Computed values

Compound & Space group & Case & Method & Remark & Top optical phonon [cm⁻¹] \\
\hline
Ti2Fe2Rh2ZnAl & P-4m2 & - & PET-OMat-S (machine-learned potential) & without LO-TO splitting & 347 \\
Cu$_{3}$AuMg$_{6}$ & Amm2 & - & SevenNet-l3i5 (machine-learned potential) & without LO-TO splitting & 253 \\
CaSnSeO$_{6}$ & P312 & - & GGA-PBEsol & without LO-TO splitting & 661 \\
LaAgF$_{4}$ & P4/mmm & - & r²SCAN & without LO-TO splitting & 377 \\
EuCa$_{2}$Sn$_{4}$ & Immm & - & GGA-PBEsol & without LO-TO splitting & 197 \\
C4H6N4O4 & R-3 & at 2 GPa & rVV10 & without LO-TO splitting & 3410 \\
Ti$_{6}$W$_{5}$Rh & Immm & - & SevenNet-l3i5 (machine-learned potential) & without LO-TO splitting & 238 \\
Mg2Cd5S5Se2 & R3m & - & PET-OMAD-S (machine-learned potential) & without LO-TO splitting & 323 \\
LaAu3Al2 & P6/mmm & - & vdW-DF-cx & without LO-TO splitting & 322 \\
Ac$_{2}$SH$_{4}$ & R-3m & - & GGA-PBEsol & without LO-TO splitting & 1115 \\
LuAsSb & P4/nmm & - & HSE & without LO-TO splitting & 153 \\
TaVW$_{6}$ & Cmmm & - & GGA-PBEsol & without LO-TO splitting & 280 \\
C$_{6}$H$_{6}$N$_{2}$O$_{2}$Te & P-1 & - & rVV10 & without LO-TO splitting & 3334 \\
NiCu$_{5}$Sn$_{2}$ & Pmm2 & - & SevenNet-l3i5 (machine-learned potential) & without LO-TO splitting & 225 \\
MnFe$_{8}$Ni$_{3}$ & Pmmm & - & r²SCAN & without LO-TO splitting & 313 \\
Sr$_{2}$SeI$_{2}$ & P-3m1 & - & rev-vdW-DF2 & without LO-TO splitting & 163 \\
Hf$_{4}$Pt$_{3}$Pd & Pm & - & GGA-PBEsol & without LO-TO splitting & 172 \\
Hf5Ni3 & P4/mmm & - & SevenNet-0 (machine-learned potential) & without LO-TO splitting & 129 \\
Hg$_{2}$CdTe$_{3}$ & P-3m1 & - & HISS & without LO-TO splitting & 112 \\
Tl2RuCl2Br4 & C2/m & - & SevenNet-l3i5 (machine-learned potential) & without LO-TO splitting & 317 \\
SrGaSiH & P3m1 & biaxially strained by +2.4% in the (10-10) plane & SOGGA & doubtful: the differences between the cells may be largely numerical noise or rounding; without LO-TO splitting & 1085 \\
Cs$_{2}$NaInClF$_{5}$ & I4mm & - & PET-OMat-S+D3(BJ) (machine-learned potential) & without LO-TO splitting & 432 \\
Cr$_{2}$Ta$_{2}$C$_{3}$ & C2/m & - & HSE & without LO-TO splitting & 772 \\
LuSiO & R-3m & - & MACE-MPA-0 (machine-learned potential) & without LO-TO splitting & 458 \\